DFT results

We ran r2SCAN on the 11 O atoms (those within 4 Å of the defect) at an O vacancy holding one H (charge +1; as H on metal; the missing O was bonded to 2 In and 1 Zn; nearest metals Zn at 1.8 Å, In at 2.1 Å, In at 2.1 Å, Ga at 3.3 Å and Zn at 3.5 Å) in a-InGaZnO4 (cooling rate 3 K/ps) (remark: not checked against measurements; a learned potential made the glass; without the cell's charged background, about 0.2 eV higher per unit of positive charge) and found that its mean initial-state O 1s binding-energy shift (relative to the same atoms without the defect) is 0.21 eV.